crystal	space group	system	functional	remark	substitution energy [eV]
Mg4YCu	Cmmm	Pb substituting for Mg (site 2 of 6), 1 in 32	PET-OMat-S (machine-learned potential)	-	-0.54
Ti3Al7	P-1	In substituting for Al (site 3 of 4), 1 in 21	PET-OMAD-S (machine-learned potential)	-	0.62
gold gallium antimonide Au4Ga3Sb3	P3m1, trigonal	Ag atom occupying an Au lattice site (Ag_Au) (site 3 of 4), site fraction 1/12	PBEsol	-	0.57
barium lanthanum yttrium telluride Ba4La3YTe8	R-3m, rhombohedral	Ca atom occupying a Ba lattice site (Ca_Ba) (site 1 of 2), site fraction 1/8	mBEEF	doubtful: it includes the strain energy of another functional's geometry	0.95
A15 Ti3Ir	Pm-3n, cubic	Li atom occupying a Ti lattice site (Li_Ti), site fraction 1/24	PBEsol	-	1.41
Pb4SSeTe2	R-3m, rhombohedral	P atom occupying a Se lattice site (P_Se), site fraction 1/4	r²SCAN+rVV10	-	1.89
Sr2MgIn7	P-4m2	Sn substituting for In (site 2 of 5), 1 in 28	PBEsol	-	0.16
lanthanum copper oxide	Cmce, orthorhombic	S atom occupying an O lattice site (S_O) (6-fold site), site fraction 1/16	r²SCAN	-	3.45
vanadium antimonide V5Sb4	I4/m, tetragonal	W atom occupying a vanadium lattice site (W_V) (12-fold site), site fraction 1/15	PBEsol	-	0.18
Cd6STe5	C222, orthorhombic	Sb atom occupying a Te lattice site (Sb_Te) (site 1 of 3), site fraction 1/20	MS1	doubtful: it includes the strain energy of another functional's geometry	1.75
ZrTaS2Te2	P3m1, trigonal	Nb atom occupying a Ta lattice site (Nb_Ta), site fraction 1/4	r²SCAN+D3(BJ)	-	-0.25
SrCa3Mg	Pm-3m	Y substituting for Sr, 1 in 6	PBEsol	-	0.35